Calculated properties

HSE run on monoclinic hafnium dioxide (space group P2₁/c, No. 14), defect pair of a Si dopant on a Hf site and a Si dopant on a Hf site, spin-polarized, total moment 1 μB at charge state +1 and 0 μB at charge state 0 (remark: such barriers missed their lab check, and real ones can be far lower) finished: electron capture barrier Eb (classical, CCD, initial charge state q = +1) = 1.01 eV
PBEsol on HSE06 geometries run on gallium(III) nitride, defect pair of a Mn dopant on a Ga site and a Sc dopant on a Ga site, charge +1, spin 3/2, about Cs symmetry, nucleus: Mn with 4 N at 1.85 to 1.96 Å, part of the defect and with the most spin finished: spin-up minus spin-down electron count in the atom's Voronoi cell = 2.659 electrons
HSE06 on r2SCAN geometries run on amorphous InGaZnO4, In atom (neighbours O at 2.08, 2.12, 2.14 and 2.20 Å; nearest metal Ga at 3.01 Å; 5.13 Å from the defect) with the most spin in its sphere at an O vacancy holding one H (charge 0; as H on metal; the missing O was bonded to 2 Ga and 2 Zn; nearest metals Zn at 1.7 Å, Zn at 2.0 Å, Ga at 2.2 Å, Ga at 2.4 Å and Zn at 3.4 Å) (remark: a learned potential made the glass; this form is never the stable one in HSE06) finished: s-orbital spin population in the atom's PAW sphere = 0.054 electrons, p-orbital spin population in the atom's PAW sphere = 0.068 electrons, local d spin magnetization in the PAW sphere = 0.017 electrons
GGA-PBEsol run on hydroxylated α-cristobalite SiO₂(101) (single silanols, 4.9 OH/nm²), band of the O-H stretch of OH bonded to Si (the higher in wavenumber of 2 such; one mode per cell) at the reacting site after the step O-SiMe3* + Al2Me6 → O-Al2Me5* + SiMe4 (earlier: SiMe3(NMe2) binds at O-H and loses NMe2 as HNMe2), lateral cell size 1.6 nm² (remark: not checked against measurements; the product may have lower forms) finished: infrared band strength per cell for out-of-plane polarisation = 31 km/mol
RPBE//rev-vdW-DF2 run on H abstraction from H₂O* forming OH* and H* on Rh(211) functionalized with 1.7 acac per nm², 1.78 nm² cell, acac: acetylacetonate (remark: not checked against measurements) finished: surface reaction energy ΔE, each adsorbate in its own cell = -0.16 eV
r2SCAN+rVV10//rev-vdW-DF2 run on the reaction CCHCHCHCC* → CCHCHCHC* + C* on Al/Ru-terminated RuAl(110) (remark: the same calculation in rev-vdW-DF2 missed its lab check; the slab's lower magnetic state isn't used) finished: Ea from the adsorbed reactant = 1.20 eV
HSE run on cubic yttrium(III) oxide, defect pair of an Al dopant on an Y site and a Zr dopant on an Y site, minimum-energy configuration at every charge state (remark: not checked against measurements) finished: Ω_rel for q = +1 with EF at the valence-band maximum = -15.4 Å^3, ΔV_rel (q = +1, EF = EC) = -10.8 Å^3, lower bound over defect orientations of the formation energy change per unit tensile biaxial strain in the (001) plane, charge +1, Fermi level at VBM = 128 meV/%, (dE_f/dε_∥)_max over orientations, (001) biaxial strain, tension positive, q = +1, EF = E_VBM = 163 meV/%, rate of change of the formation energy with uniaxial-stress tensile strain along [110], q = +1, Fermi energy at the valence band edge, lowest value over orientations = -20 meV/%, max ∂E_form/∂ε for [110] uniaxial stress, tension positive, maximum taken over orientations, charge state q = +1, εF = VBM = 123 meV/%
r2SCAN+rVV10 run on hydrogen-passivated germanium (110) surface, neutral S atom on Ge's site, 1.36 nm² slab cell finished: mean length of the S atom's bonds to the host in the fourth atomic layer = 2.54 Å, average S–host bond length for S in the sixth atomic layer = 2.54 Å, mean S–host bond distance, layer 1, with the site's H absent = 2.39 Å
HSEsol run on ZrSiO4 (space group I41/amd), La on Zr's site next to Y on Zr's site, in its lowest form at each charge (remark: the supercell may bias an open shell's anisotropy; not checked against measurements) finished: dE_f/dε for biaxial strain in the (001) plane, tension positive, q = 0 = -396 meV/%, strain sensitivity of the defect formation energy under [100] uniaxial tensile stress, signed minimum over orientations (q = 0) = -189 meV/%, strain sensitivity of the defect formation energy under [100] uniaxial tensile stress, signed maximum over orientations (q = 0) = -185 meV/%
harmonic transition-state theory on rev-vdW-DF2 run on the reaction Mo(cyclo[CCHCHCHCH])(CO)2(NO)* → Mo(CO)2(NO)* + cyclo[CCHCHCHCH]* on Mo(110) (remark: this method missed its lab check on barriers; a ligand is bound by another atom than usual; an adsorbate's ring lies on the surface, and has nearly left its metal; the barrier may be far too high, as the path may not begin at the reactant's lowest pose) finished: log10 of the forward rate constant in s⁻¹ at 200 °C = -1.4, log10 of the forward rate constant in s⁻¹ at 300 °C = 1.2, log10 of the forward rate constant in s⁻¹ at 400 °C = 2.9
GGA-PBEsol run on Ni₃Si as a non-crystalline solid, rapid quench from the liquid, moments initialised ferromagnetically (remark: one sample is partly crystalline; a learned potential made the glass) finished: Si–Si distance of closest approach = 2.45 Å, d_min(Si–Ni) = 2.14 Å, Ni–Ni distance of closest approach = 2.27 Å
r2SCAN ΔSCF on r2SCAN+rVV10 geometries run on bare bixbyite In2O3(111), O atom (bonded to O and In of the surface) of adsorbed atomic O, coverage 0.56 per nm² (remark: not checked against measurements; a bond of the surface opens) finished: XPS chemical shift of O 1s vs. O bonded to 2 H in H₂O(g) = -4.22 eV, ΔBE_initial(O 1s) vs. O bonded to 2 H in H₂O(g) = -0.09 eV, final-state contribution to the O 1s core-level shift relative to O bonded to 2 H in gas-phase H₂O = -4.13 eV
HSE06 on r2SCAN+rVV10 geometries run on Mg-substituted polar orthorhombic Hf₀.₇₅Zr₀.₂₅O₂ with Mg on 3.12% of cation sites and 1.56% of the O sites vacant to compensate it, σ = 0, one Hf₂₃Zr₈MgO₆₃ SQS supercell, coherent polarization reversal with polar/spacer layer exchange (remark: another path to the same state is lower) finished: calculated bandgap energy (at the transition state) = 5.38 eV
LAK on r2SCAN geometries run on a-In-Ga-O (cation ratio In:Ga = 1:1), O atom (bonded to 3 Ga; 2.99 Å from the defect) at an O vacancy with one H 2.1 Å away (charge -1; as H on metal; the missing O was bonded to 1 In and 2 Ga; the metals nearest to the vacant site are Ga at 1.4 Å, In at 1.7 Å, Ga at 2.5 Å, Ga at 3.4 Å and Ga at 3.4 Å) (remark: such values missed their lab check; a learned potential made the glass; the structure isn't a minimum in HSE06; metals trap two of the electrons, and in HSE06 such forms are almost never as stable as charge +1) finished: ¹⁷O quadrupolar coupling constant C_Q = 6.02 MHz
r²SCAN run on aluminum nitride, defect pair of a C dopant on a N site and a Ge dopant on an Al site, charge -2, atom: C with 3 Al at 1.92 to 1.93 Å and 1 Ge at 1.96 Å, part of the defect finished: net Bader charge on C in the ground state = -2.56 e
r2SCAN on HSE06 geometries run on HfZrO4 (space group Pc), La on Zr's site next to W on Hf's site, polar orthorhombic phase, Hf and Zr in alternate (001) planes, charge -3, spin 1, about C1 symmetry finished: combined contribution of all hafnium atoms to the net spin magnetisation = 0.08 electrons, combined contribution of all lanthanum atoms to the net spin magnetisation = 0.01 electrons, combined contribution of all oxygen atoms to the net spin magnetisation = 0.46 electrons, combined contribution of all tungsten atoms to the net spin magnetisation = 1.46 electrons, combined contribution of all zirconium atoms to the net spin magnetisation = -0.01 electrons